Computed values

With r2SCAN+rVV10, we obtain for the reaction La-O + HBr → La-Br + H-O of one molecule with one La-O bond in La₂O₃ glass (at one 2.41 Å bond picked as typical, with the attacked La bonded to 6 O, and the leaving O to 4 La at angles of 95°, 98° and 110° to the bond, before the molecule comes) (remark: a learned potential made the glass) a Bader charge on La at the site of attack of 2.06 e and a Bader charge q(O) of the leaving atom of -1.40 e. With DD-RSH-CAM, we obtain for magnesium at an interstitial site in cubic Zn₄SeS₃ in #215 (an ordered alloy) (remark: the guest may have taken a host atom's site) a nearest-neighbor Mg-S distance (charge state 0) of 2.39 Å. With binary-encounter-Bethe (BEB) theory on Hartree-Fock orbitals with an ωB97M-V threshold, we obtain for gaseous Ni(allyl) (name: (allyl)nickel) (remark: not checked against measurements; its ionization threshold is unsure) an electron collisional ionisation rate coefficient in a Maxwellian plasma with kT_e = 2 eV of 7.9e-16 m³/s, an electron collisional ionisation rate coefficient in a Maxwellian plasma with kT_e = 3 eV of 4e-15 m³/s and an electron collisional ionisation rate coefficient in a Maxwellian plasma with kT_e = 5 eV of 1.9e-14 m³/s. Calculations on a Cl atom (in a molecule with no bond to the surface; bonded to Cl; accepting an H bond from N) of intact adsorbed Cl2 on β-Si₃N₄(0001) surface with 6.0 NH₂ and 6.0 NH groups per nm² (coverage 0.67 per nm²) with r2SCAN ΔSCF on r2SCAN+rVV10 geometries (remark: its lab check passed, but had no case like this; less sure, as electrons probably drifted into a level that the hole pulls down; a charge-transfer final state, so the main line may lie higher) yield a Cl 2p3/2 core ionization energy (relative to the vacuum level of the surface with no adsorbate, calibrated using one experimental peak) of 203.59 eV. With PBEsol (partly with r2SCAN force constants) + T-matrix and Boltzmann transport, we obtain for a palladium dopant on a gallium site in gallium nitride GaN (neutral, 3 unpaired electrons, 1e20 defects/cm³, averaged over directions) (remark: the same calculation in r2SCAN missed its lab check; leaves out scattering by the defect's spin or reorientation) a phonon thermal conductivity at 300 K with the defect's mass mismatch but unchanged force constants of 174 W m⁻¹ K⁻¹ and a phonon thermal conductivity at 300 K with defect-induced force-constant changes but no mass difference of 138 W m⁻¹ K⁻¹. Calculations on the reactant complex of the gas-phase protolysis Cu(P(CH3)3)(acac) + CH3OH → Cu(P(CH3)3)(CH3O) + Hacac (singlet; Hacac: acetylacetone (enol), acac: acetylacetonate) with ωB97X-D3(BJ) yield an entropy minus the summed entropies of the isolated reactants, all at 1 bar and 298 K of -153.0 J/(mol K) and a q_Hirshfeld (first reactant fragment) of 0.06 e. Calculations on a rocksalt-structured MgO/ZnO superlattice with (111) interfaces (2 and 2 cation planes in turn, stress-free, space group R-3m, pseudocubic axes a ≤ b ≤ c) with DFT-LDA (remark: not checked against measurements) yield a lattice parameter a of 4.190 Å, a cell parameter along the b axis of 4.190 Å, a lattice parameter c of 4.190 Å, a V/f.u. of 18.39 Å³ and a maximum angular distortion of the unit cell from 90° of 0.1 degrees. Calculations on gaseous GeBr2I2 (name: dibromodiiodogermane) with G0W0@ωB97X-D3(BJ)//ωB97X-D3(BJ) yield an EB of occupied level 1 (numbered from the HOMO, degenerate levels grouped) of 10.1 eV, an EB of occupied level 2 (numbered from the HOMO, degenerate levels grouped) of 10.3 eV, an EB of occupied level 3 (numbered from the HOMO, degenerate levels grouped) of 10.6 eV, an EB of occupied level 4 (numbered from the HOMO, degenerate levels grouped) of 10.9 eV, an EB of occupied level 5 (numbered from the HOMO, degenerate levels grouped) of 11.4 eV and an EB of occupied level 6 (numbered from the HOMO, degenerate levels grouped) of 13.0 eV. With r2SCAN on an unrelaxed geometry taken from a crystal, we obtain for gaseous Pd(C11H11N2)(hfac) (C11H11N2 has SMILES Cc1cc(C)c(-c2ccccn2)[n-]1) (from the crystal with space group P21/c, 4 formula units per primitive cell, an ordered model of a disordered crystal) a relative energy of S = 1, referenced to S = 0 of 196 kJ mol⁻¹. Calculations on a single H atom inserted into amorphous W₄N (in one cell, at the highest saddle of the easiest endless path, with nearby atoms W 1.70, W 1.77, W 1.80 Å away) with r2SCAN meta-GGA (remark: a learned potential made the glass) yield an imaginary vibrational frequency of H in the fixed host, lowest of three modes of 461 1/cm, a ν2 of H (fixed host, ν1 ≤ ν2 ≤ ν3) of 1690 1/cm and a ν_max of the three H modes (host fixed) of 2205 1/cm. With CCSD(T) with measured sublimation enthalpies, we obtain for the reaction 2 WOF4(g) + 3 SiCl4(g) + 6 H2(g) → W(s) + WO2F2(g) + 3 SiF2(g) + 12 HCl(g) a reaction enthalpy at 298 K of 8.71 eV. With r2SCAN meta-GGA, we obtain for GaN (P63mc) with Sn on 6.25% of the N sites (2.7×10²¹ cm⁻³) (periodic array of neutral dopants, at the undoped r2SCAN lattice, no spin-orbit coupling) (remark: not checked against measurements) a theoretical mean position of the second-lowest minority-spin-channel impurity band within the gap with respect to the valence-band top of 1.75 eV, a theoretical E_min − E_VBM of the second-lowest minority-spin in-gap impurity band of 1.42 eV, a theoretical maximum energy of the second-lowest minority-spin in-gap impurity band above the VBM of 3.19 eV, an occupancy of the second-lowest minority-spin band of impurity states in the forbidden gap of 85 %, a localization on Sn of the next-to-lowest minority-spin impurity band in the gap of 34 % and a projected weight on the tin dopant's neighbours of the second-lowest minority-spin impurity band in the band gap of 25 %. Calculations on one H2O molecule in MgSiO₃ glass (at one cell's bottleneck, in a ring of 1 Mg, 5 Si and 6 O atoms, centred 1.23 Å from the nearest atom of the undisturbed glass, closest contact H to O 1.51 Å, at the transition state) with r2SCAN+rVV10 (remark: a learned potential made the glass; bonds of the glass change; for the intact gas, which may also react with the glass; one of the path's saddles is unconfirmed, so the barrier may be too low; a lower path may be missing) yield a highest harmonic vibrational wavenumber of the guest in the rigid glass of 3500 1/cm, a harmonic vibrational frequency of the guest's 2nd highest mode with the glass atoms frozen of 2810 1/cm, a 3rd highest harmonic normal-mode frequency of the gas species with the glass network fixed of 1550 1/cm, a 4th highest harmonic frequency of the guest (host atoms fixed) of 1050 1/cm, a 5th highest harmonic frequency of the guest (host atoms fixed) of 980 1/cm and a 6th highest harmonic frequency of the guest (host atoms fixed) of 500 1/cm. Calculations on an O atom (neighbours Ga at 1.82 Å (which has 4 O), In at 2.12 Å (6 O), In at 2.19 Å (5 O)) in a-InGaZnO (In:Ga:Zn = 1:2:1) (defect-free, quenched sample 8) with r2SCAN ΔSCF (remark: not checked against measurements; a learned potential made the glass) yield an O 1s core-level binding energy shift relative to the O average in the defect-free film of -0.52 eV. Calculations on an aluminum dopant on a silicon site in orthorhombic rhodium silicide RhSi in #62 (rich limits set by the pure elements or spontaneous vacancies, ignoring other compounds) with r2SCAN meta-GGA (remark: not checked against measurements) yield a heat of solution of bulk aluminum at the Rh-rich limit of -1.53 eV and a heat of solution of bulk aluminum at the Si-rich limit of 0.16 eV. With r2SCAN+rVV10, we obtain for AbC CaB-stacked HfSSe on ZrS₂, with HfSSe ordered Se-Hf-S from the bottom (sites lettered from the bottom, anions in capitals, strained to a common lattice) (remark: not checked against measurements) a total energy referenced to the AbC AbC stacking order of 76.83 meV per unit cell, a vertical distance between the nearest atomic planes of adjacent layers of 3.649 Å and a potential step ΔV (upper minus lower vacuum) of 92.6 mV.